r2SCAN+rVV10 run on Al₂B₄N₃As₃ (Amm2, no. 38) finished: computed direct band gap = 1.287 eV